Relaxed structures from a DFT study of interstitial O near the interface of amorphous Al2O3 on amorphous InGa3Zn2O8

They can include metastable forms and reference structures, such as a clean host or a free molecule. Learned potentials proposed many of the starting structures, and made any amorphous part.

A periodic cell (Al104Ga60In20O317Zn40), relaxed in HSE06:
541
Lattice="11 11 0 -11 11 0 0 0 25.3497" pbc="T T T"
Ga -2.617 3.92 0.209
O -3.131 9.329 0.239
O 7.872 9.399 0.234
O 0.312 9.902 0.32
O 0.28 20.922 0.27
In 2.549 3.905 0.376
Ga -2.651 15.049 0.371
In 2.54 14.887 0.452
Zn -3.503 11.244 0.643
O -5.376 7.176 0.725
O 5.599 7.224 0.712
Zn 7.523 11.335 0.692
Zn -7.433 11.689 0.674
Zn 3.635 11.667 0.68
Ga -1.402 9.081 0.942
Ga -1.411 20.111 0.937
Ga 3.462 7.347 0.981
Ga 5.546 16.229 0.952
Ga -5.461 16.26 0.955
Ga 3.448 18.338 0.988
O -2.044 5.481 1.127
O 3.691 5.473 1.11
O 3.688 16.469 1.142
In -0.015 6.187 1.224
O 1.532 7.706 1.179
O -5.189 14.175 1.192
O 5.794 14.192 1.201
O -2 16.571 1.204
O 1.529 18.751 1.185
In 0.031 17.227 1.266
O -1.994 2.851 1.589
Zn -0.045 2.895 1.64
O 0.356 1.004 1.727
O -7.715 10.124 1.738
O -8.031 13.318 1.659
O 3.01 13.282 1.692
O -2.026 13.915 1.673
Zn -0.078 13.889 1.736
O 3.294 10.116 1.758
O 0.352 12.01 1.798
Zn 1.459 9.647 1.926
Zn -9.563 9.73 1.889
O -2.003 10.523 2.15
O 8.984 10.569 2.15
O -4.702 11.34 2.188
O 6.273 11.362 2.189
O 0.749 4.494 2.34
O -1.112 7.78 2.33
O 0.788 15.494 2.339
O -1.101 18.843 2.344
Ga -4.931 13.084 2.607
Ga 6.039 13.106 2.622
O -5.005 5.507 2.79
Zn -2.689 6.389 2.763
O -7.055 7.827 2.75
O 3.938 7.814 2.762
O -5.004 16.52 2.782
Zn -2.647 17.459 2.841
O -3.735 7.986 3.113
O 7.252 8.021 3.095
Ga 10.297 11.413 3.129
Ga -0.714 11.363 3.17
Zn -2.289 3.642 3.282
Ga -5.376 7.286 3.314
Ga 5.624 7.296 3.321
Ga -7.137 9.883 3.447
Ga -8.157 13.032 3.445
Zn -2.325 14.674 3.38
Ga 3.862 9.882 3.47
In -3.699 9.996 3.464
In 7.293 10.028 3.47
Ga 2.832 13.01 3.471
O 0.382 9.823 3.612
O 0.388 20.876 3.599
O -6.332 13.545 3.842
O 0.961 6.731 3.906
O 7.287 13.434 3.938
O 4.657 13.544 3.872
Zn -6.211 15.577 3.908
Zn 4.78 15.58 3.916
O 0.956 17.745 3.873
Ga -0.292 8.065 3.97
O -3.729 13.427 3.968
Ga -0.261 19.119 3.975
Ga 1.27 4.824 4.077
O -8.111 11.37 4.125
Ga 1.28 15.832 4.085
O 2.875 11.353 4.158
O -0.999 1.851 4.287
O -2.301 5.218 4.302
Zn 2.813 7.137 4.301
O -1 12.837 4.303
Zn 2.814 18.147 4.29
O -5.569 9.75 4.38
O 5.432 9.761 4.395
O -2.318 16.261 4.362
O 1.772 2.963 4.563
O 1.768 13.964 4.577
O 3.116 5.212 4.669
O 3.108 16.222 4.671
O -2.36 10.662 4.948
O -8.039 8.929 5.006
O 2.973 8.914 5.023
O 8.619 10.675 4.965
O -5.867 7.212 5.14
O 5.159 7.218 5.149
Zn 1.611 10.325 5.134
Zn -9.378 10.367 5.122
Ga -2.695 12.497 5.238
Ga 8.3 12.514 5.223
O -0.983 8.004 5.635
Ga -5.509 13.444 5.551
Ga 5.473 13.452 5.577
O -5.097 15.253 5.626
O 5.9 15.256 5.627
O -0.961 19.028 5.638
O 0.529 4.693 5.819
O 0.52 15.703 5.814
Zn -0.313 2.92 5.881
Zn -0.314 13.922 5.886
Ga -6.382 8.846 5.954
Ga 4.63 8.844 5.97
O -4.359 12.138 6.125
O 6.638 12.16 6.132
In -3.198 4.972 6.201
In -3.218 15.987 6.262
Zn 4.789 5.86 6.407
Zn 4.793 16.866 6.419
O -2.252 2.848 6.509
In 2.442 3.851 6.511
O -2.253 13.846 6.516
In 2.432 14.859 6.522
Zn -0.253 6.328 6.593
Zn -0.261 17.335 6.593
In -1.892 9.555 6.707
In 9.104 9.568 6.713
O 0.58 10.289 6.708
O -6.951 13.434 6.723
O 4.036 13.44 6.744
O 0.586 21.298 6.693
O -6.463 10.431 6.979
O 4.536 10.434 6.989
O -3.913 9.16 7.222
O 7.082 9.169 7.232
O 0.955 2.472 7.449
Ga -4.697 10.802 7.393
Ga 6.302 10.814 7.392
O -1.817 5.705 7.466
O 1.331 7.059 7.471
O 0.949 13.481 7.457
O -1.806 16.716 7.494
O 1.328 18.061 7.471
O -4.704 17.016 7.649
O 3.622 5.08 7.732
O -4.699 6.001 7.652
O 3.615 16.083 7.735
O -6.784 8.034 7.765
O 4.22 8.038 7.774
Ga 0.858 8.746 7.79
Zn -9.512 11.599 7.774
Zn 1.476 11.603 7.78
Ga 0.854 19.751 7.771
O -2.15 11.244 8.096
O 8.848 11.249 8.103
Ga -6.564 12.912 8.436
O -0.89 8.816 8.456
Ga 4.428 12.912 8.453
In -2.965 13.209 8.499
In 8.028 13.208 8.494
O -0.887 19.832 8.465
Ga -7.143 9.769 8.649
Zn 2.869 6.692 8.701
Ga 3.855 9.773 8.658
O -4.882 12.163 8.698
O 6.11 12.161 8.709
Zn 2.86 17.691 8.71
In -4.834 7.811 8.768
In 6.168 7.821 8.785
O -8.963 9.509 8.907
O 2.037 9.504 8.928
O -7.853 11.722 8.871
O 3.135 11.724 8.878
Ga -5.567 15.828 8.935
Ga 5.433 15.822 8.941
O -3.884 14.994 9.035
O -3.892 3.982 9.063
Ga 0.363 2.736 9.22
Zn -2.232 5.115 9.235
Ga 0.363 13.744 9.228
Zn -2.223 16.129 9.265
O -1.358 3.209 9.533
O -1.356 14.218 9.55
O -5.517 9.697 9.602
O 5.47 9.698 9.627
O -6.52 14.292 9.639
O 0.254 0.869 9.703
O 0.253 11.873 9.698
O 4.47 14.292 9.654
O 1.596 3.951 9.844
Ga -1.416 10.956 9.804
Ga 9.584 10.952 9.81
Ga -1.515 7.897 9.904
O 1.59 14.954 9.867
Ga -1.501 18.908 9.92
O -6.163 6.288 9.955
O 4.856 6.293 9.959
O -3.233 7.301 9.961
O -3.22 18.309 9.963
O -0.949 6.228 10.366
Zn -9.069 11.029 10.356
Zn 1.932 11.044 10.37
O -0.94 17.24 10.389
O 2.103 6.902 10.628
Zn -4.71 11.237 10.555
Zn 6.275 11.242 10.578
O -2.789 12.027 10.569
O 8.202 12.017 10.574
O 2.096 17.899 10.65
Ga 3.076 3.342 10.82
Ga 3.067 14.338 10.837
O -1.227 9.47 10.966
O -1.212 20.477 10.986
In 0.72 5.392 11.185
In 0.716 16.396 11.229
O -8.009 9.775 11.325
O 2.98 9.796 11.352
O -8.563 12.742 11.493
O 2.432 12.739 11.521
In -1.858 2.601 11.682
Zn -3.177 6.299 11.729
In -1.846 13.617 11.689
Zn -3.169 17.329 11.75
Ga 4.431 6.364 11.76
Ga 4.415 17.349 11.756
Ga 2.195 8.271 11.89
Ga 2.187 19.273 11.91
O 3.563 4.659 12.027
O -5.685 12.02 12.041
O 3.552 15.649 12.05
O -0.034 3.544 12.054
O -2.832 4.441 12.133
O 5.306 12.014 12.084
O -0.028 14.559 12.092
O -2.823 15.464 12.137
O -4.942 6.894 12.396
O 6.064 6.928 12.402
Zn -7.322 11.143 12.51
Zn 3.669 11.133 12.564
O -0.72 1.058 12.806
Ga 1.058 1.531 12.769
Ga -1.157 9.082 12.809
O -0.711 12.072 12.807
Ga 1.067 12.533 12.806
Ga -1.154 20.109 12.844
O -2.514 7.83 12.945
O 3.484 7.456 12.981
O 0.618 8.314 12.969
O 3.485 18.446 12.979
O -2.516 18.861 12.957
O 0.618 19.327 13.009
O 0.678 5.635 13.277
O 0.64 16.654 13.324
Ga 6.182 12.85 13.426
Ga -4.809 12.865 13.375
Ga -4.275 8.222 13.521
O -9.042 11.04 13.463
O 1.953 11.05 13.531
Ga 6.729 8.246 13.551
O -2.971 13.11 13.597
O 8.026 13.101 13.62
O -5.014 14.666 13.678
O 5.988 14.658 13.696
Al -3.181 4.084 13.827
Al 0.14 4.061 13.824
Zn 4.111 4.147 13.765
O -4.432 10.014 13.756
O 6.55 10.039 13.799
Al -3.187 15.105 13.828
Zn 4.112 15.122 13.784
Al 0.135 15.067 13.872
O 1.354 2.786 14.016
O 1.352 13.787 14.055
Al 0.724 7.051 14.25
Al 0.693 18.07 14.306
O -1.288 10.024 14.382
O 9.686 10.029 14.43
O -1.472 4.039 14.58
Ga 9.433 11.949 14.571
Ga -1.561 11.953 14.556
O -1.491 15.018 14.61
O -3.503 5.598 14.791
Al -7.259 7.484 14.811
Al 3.749 7.5 14.825
O -3.513 16.623 14.781
O 4.205 5.703 15.025
O 4.203 16.697 15.025
O -5.217 7.596 15.084
O 5.758 7.616 15.091
O -7.616 9.291 15.052
O 3.364 9.3 15.101
Al -8.997 10.45 15.092
O -5.472 12.344 15.063
O 5.518 12.361 15.135
Al 2.001 10.47 15.17
O 2.097 6.813 15.268
O -0.666 7.277 15.273
Al -4.514 10.831 15.285
Al 6.478 10.842 15.335
O 2.096 17.809 15.285
O -0.689 18.278 15.347
O 3.302 3.427 15.488
O 3.311 14.428 15.522
Al -5.119 5.781 15.624
Al -5.118 16.784 15.635
Al -2.215 6.485 15.714
Al 1.476 2.515 15.788
O 0.832 4.303 15.842
Al -1.035 8.986 15.84
Al 1.487 13.518 15.83
Al -2.255 17.49 15.755
O -0.456 1.924 15.86
Al 2.538 5.133 15.851
O -2.921 11.374 15.878
O 8.072 11.38 15.917
O -0.467 12.912 15.886
O 0.84 15.302 15.871
Al 2.539 16.128 15.866
Al -1.063 19.999 15.931
O -8.764 11.93 16
O 0.688 20.625 15.981
O -2.692 8.219 16.084
O 0.657 9.653 16.064
O 2.293 11.954 16.062
Al -6.186 13.682 16.108
O -2.745 19.221 16.09
Al 4.814 13.701 16.183
Al -1.138 3.588 16.367
Al -1.194 14.561 16.395
O -5.237 9.783 16.479
O 5.739 9.81 16.527
O -5.157 15.108 16.463
O 5.85 15.128 16.496
Al -4.374 8.207 16.721
Al 6.58 8.216 16.744
Al -6.906 9.351 16.688
Al 4.076 9.361 16.741
O -2.836 2.892 16.948
O -1.942 5.201 16.926
O -2.003 16.172 16.944
O -6.905 7.643 16.999
O 4.099 7.649 17.012
O -2.865 13.857 17.016
O -4.247 6.372 17.162
O -4.3 17.384 17.184
Al -3.615 4.437 17.356
Al -2.955 12.177 17.465
Al 8.044 12.233 17.471
O -6.66 12.789 17.5
Al -3.701 15.367 17.457
O 2.642 5.307 17.595
O -8.067 10.18 17.592
O 2.918 10.194 17.647
O 2.641 16.296 17.614
O 1.623 2.582 17.733
O 4.37 12.943 17.67
Al 1.183 20.639 17.707
Al 1.163 9.612 17.807
Al -8.29 12 17.836
O 1.612 13.579 17.771
Al 2.74 12.024 17.924
Al 2.918 17.98 18.127
O -0.731 20.169 18.057
O -0.583 3.497 18.188
Al 2.953 6.97 18.159
O -0.691 9.119 18.236
O -0.594 14.5 18.199
O 1.474 18.986 18.193
O 1.496 7.948 18.261
O -4.384 11.531 18.268
O 6.62 11.64 18.33
Al 1.249 15.343 18.345
Al 1.294 4.344 18.358
O -4.072 8.527 18.449
Al 0.016 1.831 18.513
O 6.908 8.561 18.465
O -10.025 11.224 18.539
O -1.56 11.809 18.486
O 9.451 11.856 18.475
Al -0.004 12.815 18.526
O 0.226 5.735 18.649
O 0.978 11.229 18.591
O 0.22 16.779 18.562
Al -3.662 6.827 18.924
Al -1.447 16.136 18.896
Al -3.645 17.871 18.922
Al -0.156 18.495 18.892
Al -1.439 5.069 18.969
Al -0.157 7.449 19.002
Al -5.841 12.453 19.045
O -1.892 17.953 19.019
O -3.394 4.787 19.08
O -1.917 6.864 19.101
O -3.349 15.916 19.104
Al 5.21 12.564 19.214
Al 9.558 10.286 19.323
O -5.204 14.106 19.309
Al -4.523 10.045 19.355
Al 6.465 10.089 19.394
Al -1.461 10.264 19.395
O 4.802 9.388 19.649
O -7.567 11.927 19.589
O -6.167 9.37 19.684
O 3.475 11.943 19.679
O 3.631 6.782 19.762
O 3.492 17.812 19.769
O -4.996 6.425 20.032
O 2.048 4.24 20.059
O 6.025 13.936 20.124
O 1.906 15.241 20.093
O 0.606 1.926 20.215
O 6.139 6.524 20.179
O -2.979 10.091 20.247
O 8.069 10.095 20.208
O 0.532 12.906 20.236
Al -9.891 11.176 20.438
O -4.295 14.022 20.438
Al 1.056 11.171 20.486
O -5.254 11.592 20.548
Al 6.208 15.712 20.512
Al -6.013 7.819 20.632
Al 5.017 7.877 20.644
O -8.775 9.768 20.591
O 2.166 9.755 20.603
Al -7.108 10.534 20.65
O 5.818 11.493 20.623
Al -4.616 15.809 20.632
O -1.093 15.841 20.635
O 0.267 18.622 20.626
O -1.119 4.7 20.695
O 0.272 7.505 20.722
Al 3.841 10.477 20.682
O -0.45 21.369 20.744
Al 3.115 5.482 20.814
O -0.496 10.374 20.828
Al 2.977 16.495 20.803
Al 1.452 3.037 21.231
Al 1.296 14.04 21.274
O 4.566 4.579 21.389
O 4.416 15.627 21.386
Al 0.054 17.02 21.44
Al 0.167 5.819 21.545
Al 6.645 12.853 21.474
Al 1.835 19.195 21.513
Al 1.812 8.165 21.552
O -4.637 8.485 21.607
O 6.314 8.7 21.629
Al -4.2 12.616 21.672
O 1.942 6.253 21.891
O -7.331 8.136 21.891
O 3.684 8.233 21.881
Al -3.339 9.552 21.912
Al 7.718 9.618 21.882
O 1.796 17.231 21.891
O -3.74 4.9 22.013
O 8.323 13.373 21.959
Al -2.064 4.219 22.13
O -2.526 13.358 22.102
Al -1.865 15.216 22.142
O -3.564 15.958 22.125
O -9.891 11.441 22.24
O -8.169 13.45 22.238
O 1.098 11.444 22.28
O 2.702 13.533 22.303
O 0.57 4.001 22.381
O 0.191 14.748 22.431
O -7.008 10.917 22.467
O 3.995 10.984 22.475
Al -0.293 10.236 22.635
Al -0.268 21.212 22.56
O -3.979 11.05 22.729
Al -6.705 14.369 22.658
Al 4.194 14.429 22.672
O -1.791 20.072 22.693
O -1.092 6.048 22.787
O -1.827 9.108 22.766
O 7.212 11.133 22.847
O 5.688 13.487 22.833
O -1.072 17.04 22.819
O -5.234 13.436 22.891
Al -8.423 11.833 23.025
O 0.916 19.856 23.023
O 0.902 8.866 23.056
Al 2.563 11.871 23.053
Al -4.34 5.77 23.441
O 5.144 6.436 23.406
Al 8.535 12.392 23.449
O -5.923 6.357 23.47
Al -1.653 7.495 23.547
Al -6.706 7.878 23.486
Al 4.314 7.937 23.476
Al -5.574 10.767 23.526
Al 5.472 10.83 23.494
Al -4.28 16.816 23.486
Al -1.646 18.509 23.564
Al -2.111 12.841 23.73
O 10.039 11.501 23.844
O -1.664 3.767 23.911
Al 0.102 3.986 24.04
O -3.327 7.106 24.027
O -0.878 11.582 23.996
O -5.544 9.11 24.145
O -1.661 14.668 24.119
Al 0.122 14.969 24.139
O -3.307 18.174 24.07
O 5.459 9.182 24.152
O -6.851 14.48 24.418
O 4.109 14.496 24.435
O 2.976 8.03 24.628
O 2.963 19.016 24.633
O -8.849 11.561 24.674
O 2.186 11.57 24.71
O -4.292 4.579 24.822
Al 1.146 8.412 24.791
Al -5.217 13.529 24.782
Al 5.771 13.616 24.759
Al 1.14 19.42 24.775
O -5.838 11.819 24.917
O 5.203 11.877 24.891
O -3.419 12.871 24.909
O 7.596 12.939 24.857
O -4.25 15.676 24.9
O 0.57 2.609 25.048
O 0.983 5.156 25
O -0.644 7.726 24.995
O 1.004 16.185 25.006
O -0.634 18.734 24.997
Al -4.339 8.169 25.058
Al 6.652 8.238 25.073
Al 0.444 0.771 25.203
O 0.638 13.629 25.163
Al 0.507 11.762 25.304
